According to rev-vdW-DF2, CH3C(C)(CH2)NH2 adsorbed on Pt(111) has a minimum adsorbate–surface C–Pt distance of 1.95 angstrom, a minimum adsorbate–surface N–Pt distance of 2.21 angstrom, a longest C–C bond in the adsorbed species of 1.54 angstrom and a d(C–N) in the adsorbate of 1.52 angstrom.